DFT results

At the r2SCAN level, a slab model of the (110) surface of RhFe2Ti (thickness ~8 Å, Co replacing the outermost Fe atoms) (remark: doubtful) shows a total magnetic moment per atom of 1.03 μB/atom.
At the r2SCAN level, Ni8Co (I4/mmm) shows a D(E) averaged from about 0.4 eV below to about 0.4 eV above EF of 1.086 states/eV per atom, a spin polarization near EF of -74.56 % and a largest atomic spin magnetic moment of 2.070 μ_B.
According to HSE06, Al2Rb2SeS3 (P1) has a calculated band gap Eg of 4.14 eV.
According to N12, a neutral Mn-on-Ni antisite defect in Ni4FeMn5 (P4/m) (30-atom supercell) (remark: doubtful) has a M_tot per cell of 58.5 μ_B and a largest atomic spin magnetic moment of 3.422 μ_B.
At the LDA level, a (110) slab of L21-AlNi2Ti (8.2 Å thick film) shows a D(E) averaged from about 0.2 eV below to about 0.2 eV above EF of 0.731 states/eV per atom.
According to PBEsol+SOC, Mn substituting for Ti in B2 TiRu (Pm-3m) (12.5% Mn) has a D(E) averaged from about 0.4 eV below to about 0.4 eV above EF of 0.475 states/eV per atom, a M_tot per cell of 3.725 μ_B, a largest atomic spin magnetic moment of 3.312 μ_B and a maximum on-site orbital magnetic moment (absolute value) of 0.054 μ_B.
At the PET-OMat-S (machine-learned potential) level, Ni3Cu5In4 (P-3m1) shows an arithmetic mean of the Voigt and Reuss shear moduli of 17.35 GPa, a Young's modulus (Voigt–Reuss–Hill average) of 49.58 GPa, a stiffness matrix element C11 of 177.6 GPa, a stiffness matrix element C12 of 99.44 GPa, a stiffness matrix element C13 of 75.39 GPa and a stiffness matrix element C33 of 184.1 GPa.
At the r2SCAN+SOC level, Pd2Sb (Cc) shows a D(E) averaged from about 0.4 eV below to about 0.4 eV above EF of 0.285 states/eV per atom.
According to LDA, a neutral I monovacancy in H6CdI2C2N2O2 (P-1) (30-atom simulation cell, with respect to the elemental phases) (remark: doubtful: it includes the strain energy of another functional's geometry) has a ΔEf of 3.23 eV.
At the PET-OMat-S (machine-learned potential) level, Pt3NiNb4Si8 (I-42m) shows a compression modulus of 160 GPa.
According to PBEsol, ScAsSe (Pnma) has a compression modulus of 90 GPa.
According to mBEEF, a (010) slab of Zn3Rh2Mg (P2_1/m) (8.1 Å thick film) has an electron work function of 4.35 eV.
According to GLLB-SC, MgAs2 (Pna2_1) has a CBM effective mass of 0.49 m₀.
According to rVV10, a nanosheet of TiF (R-3m) (4L) has a D(E) averaged from about 0.2 eV below to about 0.2 eV above EF of 0.366 states/eV per atom.
At the HSE06 level, a (11-20) slab of Ni2Co3Rh (P3m1) (6.3 Å thick film) (remark: doubtful: it includes the strain energy of another functional's geometry) shows a surface energy per unit area of 1.67 J/m^2.
At the r2SCAN level, Pb incorporated on the Sn sublattice (site 1 of 2) in Sn3Pd12Mo (P4/mmm) (substitution level 1/6) shows a unit-cell parameter a of 3.984 angstrom, a c of 15.98 angstrom, an average of the 12 shortest interatomic distances from the doping site of 2.857 angstrom and a change in cell volume per atom of 0.667 %.
According to HSE12s, Cu12PtCo (R-3) (remark: not the ground state) has a D(E) averaged from about 0.4 eV below to about 0.4 eV above EF of 0.237 states/eV per atom, a spin polarization near EF of -2.65 % and a largest atomic spin magnetic moment of 2.035 μ_B.
At the PBEsol level, a (110) slab of IrMn3Si (P2_13) (8.8 Å thick film) (remark: doubtful) shows a D(E) averaged from about 0.2 eV below to about 0.2 eV above EF of 0.929 states/eV per atom, a spin polarization near EF of -1.17 % and a largest atomic spin magnetic moment of 3.024 μ_B.
At the r2SCAN level, the (110) surface of Cs2TlRuF6 (Fm-3m) (9.8 Å film) shows a CBM depth below vacuum of 3.69 eV.
At the r2SCAN level, a (001) slab of RuTl2Cl2Br4 (C2/m) (17.5 Å thick film) shows a CBM depth below vacuum of 5.76 eV.
According to LDA, a nanosheet of Mo2S3Se (Pmc2_1) (2L) (remark: doubtful) has an ionization potential of 5.86 eV.
According to PBEsol, the (110) surface of EuCrO4 (I41/amd) (7.7 Å film) has a nearest-neighbor distance averaged over all atoms of 1.777 angstrom, a vertical distance between the film's topmost and bottommost nuclei of 7.107 angstrom and a shortest interatomic distance of 1.637 angstrom.
According to HISS, Ga3MgBa (I-4m2) has a D(E) averaged from about 0.2 eV below to about 0.2 eV above EF of 0.288 states/eV per atom.
According to SevenNet-0 (machine-learned potential), a neutral Sr interstitial in Al7Ag2CaSr2 (C2/m) (36-atom simulation cell, with respect to the elemental phases) has a ΔEf of 2.85 eV.
At the OFR2 level, a (110) film of NbPdZn2 (about 8 Å thick (on the ordered crystal's own axes)) shows a calculated band gap Eg of 0.00 eV.
At the LDA level, Sn2ZrS6 (P-31m) shows a compression modulus of 39 GPa.
According to PBEsol, Cr2WS2Se4 (Cm) has a calculated band gap Eg of 0.56 eV.
At the LDA level, a neutral Cs vacancy in Cs2CaMnF6 (Fm-3m) (30-atom cell, from the pure elements) (remark: doubtful: it includes the strain energy of another functional's geometry) shows a ΔEf of 4.00 eV.
According to HISS, a (110) slab of Li2O (P4_2/mnm) (12.1 Å thick film) has a calculated minimum vertical band gap of 3.814 eV.
At the HSE06 level, In incorporated on the Ga sublattice in Ga4GeSb2Te (I-42m) (substitution level 1/16) shows a calculated width of the largest electronic gap close to EF of 0.778 eV and a calculated highest occupied to lowest unoccupied eigenvalue gap of 0.778 eV.
At the N12 level, Cd6SrBa2N6 (P-31m) shows a formation energy referenced to the P-3m1 phases of SrCd2N2 and BaCd2N2 of 7.731 meV/atom.
According to BEEF-vdW, a (001) slab of MgK2H4 (I4/mmm) (6.7 Å thick film) has an ionization potential of 3.86 eV.